Crystal; Space group; System; Functional; Remark; Result
amorphous In-Ga oxide (In:Ga = 2:1); -; "In atom (bonded to 5 O; 2.52 Å from the defect) at interstitial H (charge -1; as a hydroxyl; nearest metals Ga at 2.4 Å, In at 2.5 Å, In at 2.6 Å, In at 2.6 Å and In at 2.9 Å)"; HSE06 on r2SCAN geometries; "such values missed their lab check, which had only other elements; a learned potential made the glass; it may ionize in a larger cell; metals trap two of the electrons, and in HSE06 such forms are almost never as stable as charge +1"; ¹¹⁵In C_Q 201 MHz
interstitial Ir in H-free amorphous SiOC at 9% C; -; charge state +1, E_F at midgap, averaged over the lowest-energy site of each cell; PBEsol on r2SCAN geometries; "not checked against measurements; the glass is a bond-switching model"; "insertion energy relative to bulk Ir 3.75 eV; incorporation energy relative to an isolated Ir atom -4.62 eV"
magnesium-doped AlSb (F-43m) with a dopant concentration of 2.7×10²⁰ atoms/cm³ (1.56% of the aluminum replaced); -; ordered neutral dopants, lattice constants fixed at pristine r2SCAN+rVV10 values; r²SCAN; not checked against measurements; "direction-averaged linear strain of the lattice at zero stress 0.063 %; Δa/a per unit doping concentration 2.35 Å3; calculated bandgap shift caused solely by the dopants' lattice strain 0.003 eV"
substitutional Se on the site of a threefold N with three Ga neighbours, near an interface of SiO₂ on polar Al₀.₂₅Ga₀.₇₅N; -; at a depth of 1.1 Å in Al₀.₂₅Ga₀.₇₅N, measured from interface 2 between its N face (0001̄) and SiO₂; r²SCAN; "one site in one model; not checked against measurements"; passivation reaction energy (negative if exothermic) exchanging atoms with trigonal Se and N2 molecules (Fermi level at mid-gap of Al0.25Ga0.75N) 0.30 eV
In-Ga-Zn oxide (amorphous, 1:2:1 metal atomic ratio); -; "Ga atom (bonded to 5 O; 3.93 Å from the defect) at an O vacancy holding one H (charge -1; as H on metal; the missing O was bonded to 2 In and 1 Ga; nearest metals Zn at 1.6 Å, Ga at 1.7 Å, In at 2.3 Å, In at 2.5 Å and In at 3.7 Å)"; HSE06 on r2SCAN geometries; "such values missed their lab check; a learned potential made the glass; metals trap two of the electrons, and in HSE06 such forms are almost never as stable as charge +1; the sign means little, as η is near 1"; ⁷¹Ga quadrupole coupling constant (C_Q) 18.6 MHz
van der Waals heterobilayer of MgBr₂ on GaSe, antiparallel, sliding AbbA BaC → AbbA CbA; -; stacking listed bottom to top, anions in uppercase, layers strained to a common in-plane lattice constant; r2SCAN+rVV10; not checked against measurements; "a 3.774 Å; GaSe layer biaxial strain 0.61 %; MgBr₂ layer biaxial strain -1.23 %; change in the potential step ΔV = V(vacuum above) − V(vacuum below) 18.4 mV; half the magnitude of the change in 2D out-of-plane polarization on switching 0.081 pC/m; interlayer binding energy (in AbbA BaC stacking) 12.70 meV/Å²"
hydroxylated anatase TiO2(001), with 4.7 terminal OH per nm²; -; "O atom (bonded to C and Si, and to Ti of the surface; one of 2 alike) of intact adsorbed Si(nPr)(OMe)3, coverage 0.78 per nm²"; r2SCAN ΔSCF on r2SCAN+rVV10 geometries; "not checked against measurements; the real surface's full reconstruction is left out"; "core-level O 1s binding-energy shift (relative to O bonded to C and Si in gaseous Si(nPr)(OMe)3) -0.18 eV; initial-state part of the O 1s shift (relative to O bonded to C and Si in gaseous Si(nPr)(OMe)3) 1.67 eV; final-state (screening) part of the O 1s shift (relative to O bonded to C and Si in gaseous Si(nPr)(OMe)3) -1.85 eV"
Al3Ir; P63/mmc; rearranged defect that began as N on Al's site, begun on the 4f Al site; RPBE + defect scattering theory; "not checked against measurements; the lattice has imaginary phonons in one or more functionals; may not be converged with the cell's size; a host atom left its site as it relaxed; may depend on the cell's size"; Tr(Δρ_0)/(3c) (c → 0) 66.3 μΩ cm per at.%